Computed values

Calculations on a surface Mg atom (bonded to 5 O, and to Cl of the adsorbate; 0.1 Å above the adsorbate-free surface's top heavy atom; one of 4 alike) beside intact adsorbed SiCl4 on clean MgO(100) surface (coverage 0.71 per nm²) with r2SCAN+rVV10 (remark: a bond of the surface opens) yield a shortest Mg-O bond distance of 2.01 Å, a largest bond length d(Mg–O) of 2.29 Å and an interatomic distance of the Mg-Cl bond (substrate to adsorbate) of 2.63 Å.